First-principles data

When TaNbIr6 (P-6m2) (superlattice with a 1 + 1 repeat) is calculated with r2SCAN, the theoretical density is 19.91 g/cm3, the nearest-neighbor distance averaged over all atoms is 2.738 angstrom, the length of lattice vector a is 5.550 angstrom, the c-axis length is 4.463 angstrom, the mean bond length at the Nb site for 12-fold coordination is 2.767 angstrom and the mean bond length at the Ta site for 12-fold coordination is 2.769 angstrom.

We ran WC on FeSi2 (P4/mmm) and found that its density of states within about 0.4 eV of the Fermi energy is 0.410 states/eV per atom.

We ran MACE-MPA-0 (machine-learned potential) on Sr6SnSiO2 (P4/mmm) (1 + 1 superlattice) and found that its Hill-averaged shear modulus GH is 35.84 GPa, its isotropic Young's modulus in the Voigt–Reuss–Hill (VRH) scheme is 85.29 GPa, its Poisson's ratio from the Hill-averaged bulk and shear moduli is 0.190, its longitudinal sound speed in the polycrystalline material is 4.613 km/s, its transverse elastic wave velocity in the polycrystal is 2.854 km/s and its Debye temperature ΘD from the average sound velocity is 314.0 K.

When AmOCl (P4/nmm) is calculated with PBEsol, the E_f is -2.8 eV atom⁻¹. As measured, AmOCl (P4/nmm) has a formation enthalpy of -227.6 kcal/mol (298 K).

When ScPtPdZn (I-4m2) is calculated with BEEF-vdW, the E_f is -0.9 eV atom⁻¹.

We ran HSE06 on Ti2HfTaC2N2 (Cm) (superlattice with a 1 + 1 repeat) and found that its calculated bandgap energy is 0.0 eV.

When Al2SnBi2 (I4/mmm) is calculated with PBEsol, the density of states within about 0.4 eV of the Fermi energy is 0.540 states/eV per atom.

When TiW2Mn (P4/nmm) is calculated with vdW-DF2, the density of states within about 0.4 eV of the Fermi energy is 0.615 states/eV per atom.